DFT results

Compound  Space group  Case  Theory  Remark  M_tot per cell [μB]  Maximum site-projected spin moment [μB]
rutile TiO2  P42/mnm  neutral Ti vacancy, under -1% of biaxial strain in the (001) plane, 48-atom cell  DFT (r2SCAN)  doubtful: the moment doesn't fit the electron count, so bands are partly filled on this k-mesh  2.886  0.845
Cr₂O₄Zn  #141  neutral Li at an interstitial site, simulation box of 28 atoms  DFT-PBE  doubtful  0.034  2.430
In2GaAlO6  P-6m2  Pb substituting for In, 1 in 6  DFT-PBEsol  doubtful: the moment doesn't fit the electron count, so bands are partly filled on this k-mesh  0.681  0.179
AlAs₅Ga₄  #8  neutral vacancy on the As sublattice (site 4 of 5), simulation box of 30 atoms  DFT-PBEsol  doubtful  0.113  0.013